With DFT-r2SCAN, we obtain for orthorhombic ordered Hf0.5Zr0.5O2 [P21212, #18] a net magnetic moment μ of 0.0 μB per atom.

With r2SCAN+U, we obtain for cubic lead cobalt tantalum oxide Pb2CoTaO6 [Fm-3m, #225] a net magnetic moment μ of 0.0 μB per atom.

Calculations on trigonal rubidium titanium fluoride Rb2TiF6 [P-3m1, #164] with DFT-r2SCAN yield a net magnetic moment μ of 0.0 μB per atom.

With DFT-r2SCAN, we obtain for tetragonal lithium gallium titanium sulfide LiGaTiS4 [I-4, #82] a net magnetic moment μ of 0.0 μB per atom.

Calculations on tetragonal Rh-Zn-Ga compound Rh5Zn2Ga37 [P422, #89] with DFT-r2SCAN yield a net magnetic moment μ of 0.0 μB per atom.

Calculations on orthorhombic ytterbium nickel carbide YbNiC2 [Amm2, #38] with DFT-r2SCAN (remark: the magnetic order is undecided) yield a net magnetic moment μ of 0.1 μB per atom.

With DFT-r2SCAN, we obtain for BaS [Cmcm] a net magnetic moment μ of 0.0 μB per atom.

With HSE06+D3, we obtain for cubic indium bromide InBr [Fm-3m, #225] a net magnetic moment μ of 0.0 μB per atom.

Calculations on orthorhombic potassium titanium bismuth telluride KTi3Bi3Te [Fmmm, #69] with DFT-r2SCAN yield a net magnetic moment μ of 0.0 μB per atom.

Calculations on alpha-MoO3 with r2SCAN+rVV10 yield a net magnetic moment μ of 0.0 μB per atom.

With r2SCAN+rVV10, we obtain for rhombohedral Sn2SeI2 [R-3m, #166] a net magnetic moment μ of 0.0 μB per atom.

With DFT-r2SCAN, we obtain for YFeIr [Imma] a net magnetic moment μ of 0.9 μB per atom.

With r2SCAN+rVV10, we obtain for rhombohedral LiICl2 [R-3m, #166] a net magnetic moment μ of 0.0 μB per atom.

Calculations on CaPb2O3 [I4/mmm] with DFT-r2SCAN yield a net magnetic moment μ of 0.0 μB per atom.

Calculations on cubic Lu-Y-Rh compound LuYRh4 [F-43m, #216] with r2SCAN+rVV10 yield a net magnetic moment μ of 0.0 μB per atom.

Calculations on monoclinic potassium vanadium bromide KVBr6 [C2/c, #15] with r2SCAN+rVV10 yield a net magnetic moment μ of 0.0 μB per atom.

Calculations on MgPdCd [P4/nmm] with DFT-PBEsol yield a net magnetic moment μ of 0.0 μB per atom.

With DFT-r2SCAN, we obtain for Li3ScBr6 [C2/m] a net magnetic moment μ of 0.0 μB per atom.

With rev-vdW-DF2, we obtain for SrSb2SeF [Cmcm] a net magnetic moment μ of 0.0 μB per atom.

With r2SCAN+D4, we obtain for tetragonal NdOBr [P4/nmm, #129] (remark: 4f moments left out) a net magnetic moment μ of 0.0 μB per atom.

Calculations on orthorhombic ytterbium aluminum sulfide YbAl2S4 [Cccm, #66] with DFT-r2SCAN yield a net magnetic moment μ of 0.0 μB per atom.

With HSE06+D3, we obtain for rhombohedral Bi2Te2S [R3m, #160] a net magnetic moment μ of 0.0 μB per atom.

Calculations on orthorhombic copper selenide CuSe [Pmmn, #59] with r2SCAN+rVV10 yield a net magnetic moment μ of 0.0 μB per atom.

With r2SCAN+rVV10, we obtain for orthorhombic NiThAsPo2 [Cmcm, #63] a net magnetic moment μ of 0.0 μB per atom.

Calculations on rhombohedral hafnium tantalum nitride Hf2TaN3 [R3m, #160] with DFT-r2SCAN yield a net magnetic moment μ of 0.0 μB per atom.

Calculations on SbTeI [R3m] with r2SCAN+D4 yield a net magnetic moment μ of 0.0 μB per atom.

With DFT-r2SCAN, we obtain for hexagonal Cs-Ni-In compound CsNi2In9 [P6/mmm, #191] a net magnetic moment μ of 0.0 μB per atom.

Calculations on Lu4RuTe2 [I4/mcm] with r2SCAN+rVV10 yield a net magnetic moment μ of 0.0 μB per atom.

Calculations on trigonal Ti3PO2 [P-3m1, #164] with DFT-r2SCAN yield a net magnetic moment μ of 0.0 μB per atom.

With DFT-r2SCAN, we obtain for LaPtIn [P-62m] a net magnetic moment μ of 0.0 μB per atom.

With r2SCAN+rVV10, we obtain for orthorhombic potassium tungsten selenide K2WSe4 [Pnma, #62] a net magnetic moment μ of 0.0 μB per atom.

With DFT-r2SCAN, we obtain for tetragonal Sc-Mg-Ru-Ag compound ScMgRuAg2 [I4mm, #107] a net magnetic moment μ of 0.0 μB per atom.